Ni12SnGe3 (P4/mmm); DFT-r2SCAN; nickel 3d occupation number per atom: 8.9; centroid of the occupied Ni 3d PDOS (E$_{F}$ = 0): -1.95 eV; tin 5s occupation number per atom: 1.5; centroid of the occupied Sn 5s PDOS (E$_{F}$ = 0): -8.68 eV; tin 5p occupation number per atom: 2.9; centroid of the occupied Sn 5p PDOS (E$_{F}$ = 0): -4.75 eV